Computed values

At the DD-RSH-CAM with spin-orbit coupling level, CaPbCdCl6 in P-6 shows a computed band gap of 4.74 eV. According to r²SCAN, Mo2Ta3C4 in R-3m has a computed band gap of 0.00 eV. At the HSE level, AgPrS2 in P-42_1m (remark: 4f levels left out) shows a computed band gap of 2.15 eV. At the HSE level, NbTaNa6Se8 in P-4 shows a computed band gap of 2.27 eV. According to PBE0, TaKF6 in Fm-3m has a computed band gap of 9.63 eV. According to HSE06+D3, BaSe2 in P6_3/mmc has a computed band gap of 2.45 eV. According to r²SCAN, CuCa3Ba in Cmcm has a computed band gap of 0.00 eV. According to r²SCAN, SnRuNiMn in F-43m has a computed band gap of 0.00 eV. According to r2SCAN+U, CoLiGeF8 in P-1 has a computed band gap of 2.65 eV. At the r2SCAN+rVV10 level, Na2PtSe2 in Cmc21 shows a computed band gap of 1.13 eV. At the r2SCAN+rVV10 level, CrI2 in R-3 shows a computed band gap of 0.00 eV. According to r²SCAN, Be4MoO3N2 in P3m1 has a computed band gap of 1.94 eV. At the r²SCAN level, LiAlS2 in I41/amd shows a computed band gap of 2.23 eV. At the HSE level, LaHBr2 in P6_3/mmc shows a computed band gap of 4.89 eV. According to r2SCAN+rVV10, In2SrTe2Br2 in P3m1 has a computed band gap of 1.46 eV. In experiments on Sn2P2Se6 (P21/c), the band gap is 1.73 eV (single crystal). According to HSE, Sn2P2Se6 in P2_1/c has a computed band gap of 1.71 eV.